DFT results

rVV10 predicts that AgNCS (P2_1/m) has a formation enthalpy of 0.18 eV/atom. As measured, AgNCS (C2/c) has a formation enthalpy of 21 kcal/mol.
r2SCAN+D3(BJ) gives VGe3S8 (Immm) (remark: not the ground state; doubtful) a formation enthalpy of -0.36 eV/atom.
DFT-LDA gives Ba2GaNbO6 (Fm-3m) (remark: doubtful: it includes the strain energy of another functional's geometry) a formation enthalpy of -3.06 eV/atom.
r2SCAN meta-GGA gives NiZnAl (P4_2/mmc) a formation enthalpy of -0.33 eV/atom.
HSE06 hybrid DFT gives AuCu5 (P-62m) a formation enthalpy of -0.02 eV/atom.
OFR2 gives Sc2LaAl9 (R-3m) (remark: doubtful: it includes the strain energy of another functional's geometry) a formation enthalpy of -0.39 eV/atom.
r2SCAN+SOC predicts that Sn2GeSi7 (R3m) (remark: doubtful: it includes the strain energy of another functional's geometry) has a formation enthalpy of 0.12 eV/atom.
WC predicts that MgPb2SSe2 (Cmc2_1) (remark: doubtful: it includes the strain energy of another functional's geometry) has a formation enthalpy of -0.75 eV/atom.
HSE06 hybrid DFT predicts that BaPdAlSi2 (I-4m2) (remark: doubtful: it includes the strain energy of another functional's geometry) has a formation enthalpy of -0.58 eV/atom.
PET-OMAD-S+D3(BJ) (machine-learned potential) predicts that Cd4Zn2SeS3Te2 (C2) has a formation enthalpy of -0.51 eV/atom.
r2SCAN meta-GGA gives LuHBr (R-3m) (remark: doubtful: it includes the strain energy of another functional's geometry) a formation enthalpy of -1.41 eV/atom.
r2SCAN meta-GGA gives SbSe5 (P2/m) a formation enthalpy of 0.01 eV/atom.